With GGA-PBEsol, we obtain for IrAuSn₄ in P4/mmm, no. 123 an atomic volume of 23 A^3/atom.
Calculations on TiAs₂O₆F₂ in P3̄, no. 147 (cell parameters taken from TiP₂O₆F₂) with MS1 yield a computed lowest direct band-gap energy E_dir of 3.947 eV.